First-principles data

Within HSE06, the (010) surface of Fe3CoNi6 (P21/m) (6.0 Å film) is found to have a calculated band-gap energy of 0.00 eV.
Within HSE06, the neutral N vacancy (next to 1 Nb and 5 Ti) in HfN6NbTi4 (Pm, No. 6) (24-atom supercell, referenced to the pure elements) (remark: doubtful: it includes the strain energy of another functional's geometry) is found to have an E_f of 2.50 eV.
A (001) film of FeF2 (about 10 Å thick) was studied in HSE06 (remark: not the ground state), where its calculated band-gap energy equals 3.28 eV.
CuNiSiSr (P-6m2, No. 187) was studied in PBEsol, where its DOS within ~0.2 eV of E_F equals 0.462 states/eV per atom, its Voigt–Reuss–Hill shear modulus equals 39.34 GPa, its aggregate Young's modulus Y (VRH) equals 101.1 GPa, its elastic stiffness constant C11 equals 197.0 GPa, its elastic stiffness constant C12 equals 62.98 GPa and its elastic stiffness constant C13 equals 24.63 GPa.
CaCr2O8Sr (I-4m2, No. 119) was studied in HSEsol, where its calculated minimum direct energy gap equals 3.892 eV and its directionally averaged hole effective mass (harmonic mean) equals 4.780 m_0.
Within r2SCAN, the (010) face of PbCl2-type Cl2Eu (8.8 Å slab) is found to have a valence band maximum below the vacuum level of 3.86 eV.
Within TASK, V4AlSe8 (F-43m) is found to have a DOS within ~0.4 eV of E_F of 0.356 states/eV per atom, a degree of spin polarisation around E_F of 97.62 % and a maximum site-projected spin moment of 2.059 μB.
Within r2SCAN, the (11-20) face of GeNTi2 (R-3m, No. 166) (7.5 Å slab) is found to have an electron work function of 3.37 eV.
Within MACE-MPA-0 (machine-learned potential), CoRu2Sc3 (P4/mmm, No. 123) (remark: without LO-TO splitting) is found to have a highest-frequency Γ mode without LO–TO splitting of 259 1/cm.
Neutral Mn on the P site (site 1 of 3) in Ir3La2MnP4 (P-4m2, No. 115) (30 atoms per supercell) was studied in PBEsol (remark: doubtful: the cell isn't fully relaxed), where its DOS within ~0.4 eV of E_F equals 0.589 states/eV per atom, its degree of spin polarisation around E_F equals 2.52 %, its net spin magnetic moment per cell equals 2.61 μB and its maximum site-projected spin moment equals 2.582 μB.
CaHf4Zn5 (P4/mmm, No. 123) was studied in PBEsol, where its mean atomic volume equals 18.2 A^3/atom.
The (10-10) face of BaSbTl (P6_3mc, No. 186) (12.6 Å slab) was studied in WC, where its CBM depth below vacuum equals 2.43 eV.